PBEsol gives Ta<sub>3</sub>V<sub>5</sub>Mo<sub>4</sub>Os<sub>4</sub> in P-43m a heat of formation of -0.3 eV atom⁻¹.
vdW-DF2 gives Au on the Zn site (Au<sub>Zn</sub>) (site 3 of 5) in Ba<sub>2</sub>AgZn<sub>7</sub> in P-4m2 (1 in 28) a N(E) within ~0.4 eV of E<sub>F</sub> of 0.620 states/eV per atom.
PET-MAD-S 1.6 (machine-learned potential) predicts that HfWSi<sub>2</sub>C<sub>4</sub> in P3m1 has a V/N of 12 Å³/atom.
r2SCAN+SOC predicts that vanadium on the Mo site (site 2 of 4) in TiMo<sub>7</sub> in P4/mmm (1 in 28) has a ΔE<sub>sub</sub> of -0.1 eV.
r2SCAN predicts that a neutral In-on-Ti antisite in Ti2In2N in R-3m (35-atom cell) has a mean outward relaxation of the nearest neighbours around the defect of 0.125 Å and a maximum displacement of a host atom from its unrelaxed position of 0.277 Å.
PBEsol gives a neutral Xe interstitial in BaIrP in P213 (48-atom cell) a N(E) within ~0.4 eV of E<sub>F</sub> of 0.319 states/eV per atom.
PBEsol predicts that Co<sub>5</sub>Ga in C2/m has a heat of formation of -0.1 eV atom⁻¹.
LDA gives YTi<sub>2</sub>Al<sub>4</sub> in I4/mmm a N(E) within ~0.4 eV of E<sub>F</sub> of 0.955 states/eV per atom.